Calculated properties

r2SCAN+rVV10 gives the reaction Si-Si + CH3OH → Si-OCH3 + H-Si of one molecule with one Si-Si bond in a-Si:H with 10 at.% H (H$_{12}$Si$_{108}$ model) (at one 2.45 Å bond picked for a low transition state, with the attacked Si bonded to 1 H and 3 Si, and the leaving Si to 4 Si at angles of 109°, 119° and 122° to the bond) (remark: barely checked against measurements; a learned potential made the glass; probably about 0.2 eV too low, to judge by coupled cluster on molecules) an E$_a$ (from the molecule's lowest state next to the bond) of 1.20 eV.

rev-vdW-DF2//r2SCAN+rVV10 gives the reaction GeH3SiH3(g) + H* → SiH3* + GeH4(g) (exchange with a surface group; the molecule's Si atom gives one of its own H atoms to the leaving group, and takes the surface's) at a surface Si atom on H-covered Si(001)-2×1 (2.36 nm² cell) (remark: not checked against measurements; a lower path may exist) an activation energy from the adsorbed state of 1.90 eV, a barrier height measured from the separated reactants of 1.52 eV, a backward activation energy from the adsorbed product complex of 1.86 eV and an overall energy barrier including desorption (largest rise from any state to a subsequent one) of 1.90 eV.

r2SCAN+rVV10 predicts that the etch step (*N)2(*NH)Si(NH2) + HF(g) + H2O(g) → (*N)(*NH)SiF(NH2) + *NH + H2O(g) (HF breaking the Si-N back bond (to *N), with H2O as the proton's relay) on NH$_2$/NH-terminated a-Si$_3$N$_4$ (4.3 NH$_2$ nm⁻², 4.3 NH nm⁻²) (surface Si with pre-reaction bonds to N of 1.71, 1.71, 1.81 and 1.85 Å, of which the 1.81 Å one breaks, lateral cell area 1.16 nm²) (remark: this method missed its lab check on barriers; a lower path may exist; its edge-sharing tetrahedra may be unusually reactive; one patch of a glass that a learned potential made; one site of one small amorphous model; the surface is metastable, as it has a lower form) has an activation energy from the adsorbed state of 1.38 eV, an energy of the transition state with respect to the infinitely separated reactants of -0.37 eV and a backward barrier from the surface-bound products of 1.44 eV.

HSE06-D3(BJ)//r2SCAN+rVV10 gives the etch step (*O)3SiF + HF(g) + NH3(g) → (*O)2SiF2 + *OH + NH3(g) (HF breaking the Si-O back bond, with NH3 as the proton's relay; once the site has reacted with 1 HF) on adsorbate-free α-quartz SiO$_2$(0001) terminated by siloxane bridges (cell area 1.44 nm²) (remark: r2SCAN+rVV10 missed its lab check on barriers) an activation energy from the adsorbed state of 0.35 eV, an energy of the transition state with respect to the infinitely separated reactants of -0.61 eV, a backward barrier from the surface-bound products of 0.11 eV and an overall energy barrier (largest increase from any state to a subsequent one, including desorption) of 0.79 eV.

r2SCAN+rVV10 gives the reaction B(CH3)3(g) → B(CH3)2* + CH3* (dissociative adsorption) at two bonded surface atoms (bare Ge and bare Ge) on otherwise H-passivated Ge(110) surface (1.36 nm² supercell) (remark: this method missed its lab check on barriers) an activation energy from the adsorbed state of 0.69 eV, an E$_{TS}$ − E(separated reactants) of 0.33 eV, an activation energy of the reverse reaction of 1.50 eV and an overall activation energy, largest rise from any state to a later one of 0.69 eV.

r2SCAN+rVV10 predicts that the etch step CF4(g) → CF2 (on 1 O) + 2 F (each on 1 Al), with the surface's O-Al formed, and O-Al parted (CF4 breaking its C-F bond) on clean (0001) facet of α-Al$_2$O$_3$ (1.37 nm² supercell) (remark: not checked against measurements) has an activation energy from the adsorbed state of 1.69 eV, an E$_{TS}$ − E$_{separated}$ reactants of 1.23 eV, an activation energy of the reverse reaction of 3.75 eV and an overall energy barrier (largest energy rise from any state to any later state) of 1.69 eV.

HSE06-D3(BJ)//r2SCAN+rVV10 gives the reaction O-Sn(tBu)(NMe2)2* + H2O → O-Sn(tBu)(NMe2)(OH)* + HNMe2 (co-reactant's ligand exchange; following O-H* + Sn(tBu)(NMe2)3 → O-Sn(tBu)(NMe2)2* + HNMe2; the grafted Sn is bonded to one O of the surface) on hydroxylated rutile SnO$_2$(110) at terminal and bridging OH coverages of 4.7 and 4.7 per nm² (1.29 nm² supercell) (remark: r2SCAN+rVV10 missed its lab check on barriers; a lower path may exist; sensitive to the slab's thickness) an activation energy from the adsorbed state of 0.67 eV and an E$_{TS}$ − E(separated reactants) of 0.00 eV.

r2SCAN+rVV10 gives the etch step (*Si)2SiCl2 + Cl2(g) → (*Si)SiCl3 + *SiCl (Cl2 breaking the Si-Si back bond; once the site has reacted with 1 Cl2) on chlorine-passivated Si$_{0.5}$Ge$_{0.5}$(100)-2×1 surface with a single Cl bonded to every dimer atom (Si site with initial bond lengths Si–Cl 2.04 and 2.06 Å, Si–Si 2.33 and 2.33 Å, cleavage of the 2.33 Å bond, 1.22 nm² surface cell) (remark: this method missed its lab check on barriers; a higher saddle may lie on the way; a lower path may exist; includes the strain of a crowded layer; one random arrangement of the alloy) an activation energy from the adsorbed state of 0.97 eV, an energy of the transition state with respect to the infinitely separated reactants of 0.76 eV, a reverse barrier height of 3.49 eV and an overall activation energy (maximum energy increase from any state to any subsequent state) of 0.97 eV.

r2SCAN+rVV10 predicts that the etch step *TiF + *O + HF(g) + HF(g) → *TiF-F + *O-H + HF(g), where F is shared with Ti (HF splitting its H-F bond over TiF and O, with a second HF as the proton's relay) on fluorinated anatase TiO2(101), with 5.2 terminal F and 5.2 bridging F per nm² (at a site with one Ti that starts bonded to O at 1.86, O at 1.93, O at 1.93, O at 1.96, O at 2.00 and F at 1.98 Å, 1.16 nm² cell) (remark: not checked against measurements) has an activation energy from the adsorbed state of 0.89 eV, an energy of the transition state with respect to the infinitely separated reactants of 0.16 eV, a backward barrier from the surface-bound products of 0.19 eV and an overall energy barrier (largest increase from any state to a subsequent one, including desorption) of 1.12 eV.

r2SCAN+rVV10 predicts that the ligand transfer F* + BCl3 → Cl* + BFCl2, which hands Cl to a top Ga atom (originally bonded to 5 F; already with 1 Cl in place of as many F) on GaF3(01-12) at its fivefold site (2.01 nm² cell) (remark: this method missed its lab check on barriers; other bonds change too) has an activation energy from an intermediate of 0.32 eV, an E$_{TS}$ − E$_{separated}$ reactants of -0.99 eV and a backward barrier from an intermediate of 0.26 eV.

RPBE//r2SCAN+rVV10 predicts that the reaction O-Mg(C5H5)* + H2O → O-Mg(OH)* + CpH (co-reactant's ligand exchange; following O-H* + MgCp2 → O-Mg(C5H5)* + CpH; the grafted Mg is bonded to two O and one OH of the surface) on hydroxylated m-HfO$_2$(-111) surface with 2.3 nm⁻² terminal and 2.3 nm⁻² bridging OH (cell area 1.31 nm²) (remark: r2SCAN+rVV10 missed its lab check on barriers; a higher saddle may lie on the way; the barrier may be largely the molecule's release from another site; the saddle covers only a later part of the step) has an activation energy from the adsorbed state of 0.59 eV, a barrier height measured from the separated reactants of -0.13 eV and an overall energy barrier including desorption (largest rise from any state to a subsequent one) of 0.59 eV.

r2SCAN+rVV10 gives the etch step *Al + *OH + HCl(g) → *Al-Cl + H2O(g) (HCl turning OH into H2O) on AlN(0001) with 0.75 ML OH and 0.25 ML H$_2$O on the top-layer Al sites (cell area 1.00 nm²) (remark: not checked against measurements; a higher saddle may lie on the way; other bonds change too; the polar slab has an unscreened field; the saddle covers only a later part of the step; the saddle may be that of another motion; the surface is metastable, as it has a lower form) a forward barrier from the starting geometry of the path of 0.51 eV and an energy of the transition state with respect to the infinitely separated reactants of -0.36 eV.